Q: What does HSE06 on r2SCAN geometries give for an O atom (bonded to 1 In and 3 Zn at 1.97 to 2.11 Å) in amorphous In-Zn oxide (In:Zn = 1:5) (defect-free, quenched sample 4) (remark: such values missed their lab check; a learned potential made the glass)?
A: The ¹⁷O QCC (C_Q) is 3.31 MHz.

Q: What does PBEsol give for the band of the antisymmetric deformation of CH3 bonded to N (12 modes per cell) at the reacting site after the step N-H* + Hf(NMe2)4 → N-Hf(NMe2)3* + HNMe2 on NH2/NH-terminated amorphous Si3N4 (4.3 NH2/nm², 4.3 NH/nm²) (1.2 nm² cell) (remark: not checked against measurements; one small patch, and a learned potential made the glass; the product may have lower forms; rough, from few k-points)?
A: The IR intensity per cell summed over both in-plane directions is 87 km/mol.